First-principles data

clean Mo(110), Br atom (bonded to 3 Mo of the surface; one of 2 alike) of reacted Br2 (split into 2 × Br (on Mo)), coverage 0.89 per nm² by r²SCAN ΔSCF on r²SCAN+rVV10 geometries (remark: other products may be lower) -> Br 3d5/2 core-level binding energy (CLBE, Fermi-level reference, aligned to one measured peak) 69.64 eV
clean Cu(111), Br atom (bonded to Zr, and to 2 Cu of the surface; one of 2 alike) of intact adsorbed ZrBr4, coverage 1.14 per nm² by PBEsol ΔSCF on r²SCAN+rVV10 geometries (remark: its lab check passed, but had no case like this) -> Br 3d5/2 core-level binding energy (CLBE, Fermi-level reference, aligned to one measured peak) 69.03 eV
clean c-TaN(100) with a distorted structure, Br atom (bonded to Ta of the surface) of reacted HBr (split into Br (on Ta) and H (on Ta)), coverage 0.65 per nm² by r²SCAN ΔSCF on r²SCAN+rVV10 geometries (remark: its lab check passed, but had no case like this; the thin slab distorts; the surface is metastable, as it has a lower form; the slab is probably too thin, so it may be 0.4 eV off; other products may be lower) -> Br 3d5/2 core-level binding energy (CLBE, Fermi-level reference, aligned to one measured peak) 68.81 eV
hydroxylated α-Al2O3(0001), with 15.3 bridging OH per nm², Br atom (in Br3Hf; bonded to Hf; accepting an H bond from O; Br-Hf 2.56 Å; one of 2 alike) of the adsorbed product of the step O-H* + HfBr4 → O-HfBr3* + HBr, coverage 0.73 per nm² by HSE06 ΔSCF on r²SCAN+rVV10 geometries (remark: its lab check passed, but had no case like this; the product may have lower forms) -> Br 3d5/2 core ionization energy (relative to the vacuum level of the surface with no adsorbate, calibrated using one experimental peak) 73.06 eV
adsorbate-free Si(100) with buckled Si-Si dimers in a p(2×2) arrangement, Br atom (in Br3Si; bonded to Si; one of 3 alike) of reacted SiBr4 (split into Br3Si (on Si) and Br (on Si)), coverage 0.85 per nm² by PBEsol ΔSCF on r²SCAN+rVV10 geometries (remark: its lab check passed, but had no case like this; other products may be lower) -> Br 3d5/2 core ionization energy (relative to the vacuum level of the surface with no adsorbate, calibrated using one experimental peak) 74.79 eV
clean W(110), Br atom (bonded to Hf, and to W of the surface; one of 2 alike) of intact adsorbed HfBr4, coverage 0.88 per nm² by RPBE ΔSCF on r²SCAN+rVV10 geometries (remark: its lab check passed, but had no case like this; at best metastable, as a reacted form is lower) -> Br 3d5/2 core-level binding energy (CLBE, Fermi-level reference, aligned to one measured peak) 69.30 eV
amorphous Si₃N₄ slab terminated by NH₂ (4.3 nm⁻²) and NH (4.3 nm⁻²), Br atom (bonded to Si of the surface; accepting an H bond from N) of reacted HfBr4 (split into Br3Hf (on N) and Br (on Si)), coverage 0.86 per nm² by r²SCAN ΔSCF on r²SCAN+rVV10 geometries (remark: its lab check passed, but had no case like this; one small patch, and a learned potential made the glass; the surface is metastable, as it has a lower form; other products may be lower) -> Br 3d5/2 core ionization energy (relative to the vacuum level of the surface with no adsorbate, calibrated using one experimental peak) 73.39 eV
clean (110) surface of RuAl, Br atom (bonded to 2 Ru of the surface) of adsorbed atomic Br, coverage 1.00 per nm² by r²SCAN ΔSCF on r²SCAN+rVV10 geometries (remark: its lab check passed, but had no case like this) -> Br 3d5/2 core-level binding energy (CLBE, Fermi-level reference, aligned to one measured peak) 68.87 eV
clean (110) surface of NiAl, Br atom (bonded to Al and 2 Ni of the surface) of adsorbed atomic Br, coverage 1.08 per nm² by PBEsol ΔSCF on r²SCAN+rVV10 geometries (remark: its lab check passed, but had no case like this) -> Br 3d5/2 core-level binding energy (CLBE, Fermi-level reference, aligned to one measured peak) 69.29 eV
clean (101̄0) surface of GaN, Br atom (bonded to Ga of the surface) of reacted HBr (split into Br (on Ga) and H (on N)), coverage 1.01 per nm² by HSE06 ΔSCF on r²SCAN+rVV10 geometries (remark: its lab check passed, but had no case like this; other products may be lower) -> Br 3d5/2 core ionization energy (relative to the vacuum level of the surface with no adsorbate, calibrated using one experimental peak) 73.66 eV
bare AlN(10-10), Br atom (bonded to Al of the surface) of reacted HBr (split into Br (on Al) and H (on N)), coverage 1.08 per nm² by r²SCAN ΔSCF on r²SCAN+rVV10 geometries (remark: its lab check passed, but had no case like this; other products may be lower) -> Br 3d5/2 core ionization energy (relative to the vacuum level of the surface with no adsorbate, calibrated using one experimental peak) 73.64 eV
bare Ir(111), Br atom (bonded to 2 Ir of the surface; one of 2 alike) of reacted SiBr4 (split into Br2Si (on Ir) and 2 × Br (on Ir)), coverage 0.98 per nm² by PBEsol ΔSCF on r²SCAN+rVV10 geometries (remark: its lab check passed, but had no case like this; other products may be lower) -> Br 3d5/2 core-level binding energy (CLBE, Fermi-level reference, aligned to one measured peak) 68.70 eV